First-principles data

AlAu2 (space group C2/m, No. 12) by PBEsol -> theoretical energy gap 0.00 eV [experiment: AlAu2 (phase not stated): band gap 0 eV (metallic, no gap)]
YBaSe2F (space group P4/mmm, No. 123), -2% biaxial strain parallel to (001) by HSE06 -> theoretical energy gap 2.32 eV
GaIr2Zr (space group I4/mmm, No. 139) by r2SCAN+SOC -> DOS near E_F (about ±0.2 eV) 0.255 states/eV per atom, average Fermi velocity 7.954 10⁵ m/s
RuLa2Se (space group R-3m, No. 166) by MACE-MPA-0 (machine-learned potential) -> bulk modulus K 62 GPa
CdMg2O3 (space group P4_2/mmc, No. 131), lattice fixed to that of Mg2ZnO3 by r2SCANh -> theoretical energy gap 2.53 eV
Zn3RuCa2 (space group R-3m, No. 166) by r2SCAN -> atomic volume 18.6 Å³/atom
GaSc3LaN5 (space group R3m, No. 160) by r2SCAN -> hole effective mass m_h* harmonically averaged over directions 0.762 m0
Zn3Ru2La (space group P6/mmm, No. 191) by rev-vdW-DF2 (remark: doubtful: it includes the strain energy of another functional's geometry) -> formation energy -0.16 eV/atom